amorphous gallium zinc oxide with an atomic Ga:Zn ratio of 1:5, Zn atom (neighbours O at 1.94, 2.02 and 2.02 Å; nearest metal Zn at 2.73 Å; 1.82 Å from the defect) at an O vacancy (charge +1; the missing O was bonded to 1 Ga and 2 Zn; nearest metals Zn at 1.7 Å, Zn at 1.8 Å, Ga at 2.5 Å, Zn at 2.7 Å and Zn at 2.8 Å) by HSE06 on r²SCAN geometries (remark: a learned potential made the glass; this form is never the stable one in HSE06) → s-projected atomic spin population (PAW sphere) 0.051 electrons, p-projected spin density integrated over the atomic PAW sphere 0.053 electrons, local d spin magnetization in the PAW sphere 0.013 electrons
third intermediate in the aqueous cleavage of the Si-N bond of Si(NH2)3-N(SiH3)2 (a cluster model of silicon nitride) by F⁻ with NH4⁺, 3 further explicit waters, etchant at 1 mol/L, its parts already together, associative path; at this point: adduct by B3LYP-D4/C-PCM → silicon–nitrogen separation along the bond to the leaving group 1.853 Å
gas-phase dipolar dissociation e⁻ + RuI2(CO)3 → RuI2(CO)2⁻ + CO⁺ + e⁻ by ωB97M-V//ωB97X-D3(BJ) (remark: not checked against measurements) → thermodynamic threshold energy at 0 K 12.22 eV
NHNH(a) → 2 NH(a) over Ni(111) by rev-vdW-DF2 → length of the breaking N-N bond at the TS 1.72 Å, ν_imag of the transition state (magnitude, slab frozen) 567 cm-1, net Bader charge of the adsorbate at the transition state -0.81 e, zero-point vibrational energy correction to the forward reaction barrier -0.08 eV
diamond-cubic Ge (#227) by HSE06 (partly with r²SCAN force constants) + Boltzmann transport (3- and 4-phonon and isotope scattering) (remark: only informally compared with measurements) → LTC at 300 K with a 20 nm boundary MFP 8.83 W/(m·K), LTC at 300 K with a 100 nm boundary MFP 20.6 W/(m·K), LTC at 300 K with a 1000 nm boundary MFP 39.7 W/(m·K)
an extra Cu atom in amorphous LaAlO3, mean over cells' lowest sites by r²SCAN+rVV10 on r²SCAN geometries (remark: not checked against measurements; a learned potential made the glass) → transition level ε(+/2+) measured from the VBM 1.35 eV, transition level ε(−/+) measured from the VBM 3.22 eV
B1 Nb1 Ni1 (#63), r2SCAN cell and atomic positions, with b > a > c by LAK → ρ₀λ product along a (constant mean free path approximation) 12.0 ×10⁻¹⁶ Ω m², ρ₀λ product along b (constant mean free path approximation) 33.4 ×10⁻¹⁶ Ω m², c-axis ρ₀λ figure of merit in the constant-mean-free-path approximation 14.5 ×10⁻¹⁶ Ω m², ρλ (constant λ, from direction-averaged σ) 16.5 ×10⁻¹⁶ Ω m²
anatase TiO2:Sn (5 Sn_Ti per 8 f.u.), single stress-free SQS cell, P2, axes as in undistorted anatase, a ≤ b, mechanically clamped monodomain at 0 K by DFT-PBEsol (remark: the same calculation in r2SCAN+rVV10 missed its lab check) → smallest principal value of the zero-frequency dielectric tensor 12.1, middle principal value of the diagonalised static permittivity tensor 16.3, largest eigenvalue of the static dielectric tensor 18.3